CGeSn2 (#160) | revPBE (remark: doubtful) | ⟨vF⟩: 4.497 10⁵ m/s
MgZnSe2 (P4/mmm) | DFT-LDA | ⟨vF⟩: 3.428 10⁵ m/s
As (#221) | optB88-vdW | ⟨vF⟩: 15.89 10⁵ m/s
alpha-Ta | DFT-LDA | ⟨vF⟩: 6.329 10⁵ m/s | arithmetic mean of the Voigt and Reuss shear moduli: 64.62 GPa | Young's modulus E in the Hill approximation: 176.4 GPa | elastic stiffness coefficient c44: 67.95 GPa; vs measured: shear modulus = 69 GPa (0 K), Young's modulus = 186 GPa (wire), C44 = 82 GPa (single crystal, 300 K)
Cu3Ni (#166) | r2SCAN meta-GGA (remark: doubtful) | ⟨vF⟩: 5.799 10⁵ m/s
L12 Pd3Ti | DFT (PBEsol) | ⟨vF⟩: 2.515 10⁵ m/s
rock-salt EuS (Fm-3m), +1.6% uniaxial strain along [111], other dimensions held | DFT (PBE) | ⟨vF⟩: 1.423 10⁵ m/s | largest single-site spin moment (m_max): 6.571 μ_B | energy relative to the unstrained structure: 1.283 meV atom⁻¹ | σ (uniaxial, tension positive): 1.423 GPa
Sn2PbSi (Pmm2), +1.5% biaxial strain in the (001) plane, other dimensions held | DFT (PBE) | ⟨vF⟩: 5.335 10⁵ m/s | energy relative to the unstrained structure: 3.922 meV atom⁻¹ | average of the two in-plane principal stresses (tension taken as positive): 1.195 GPa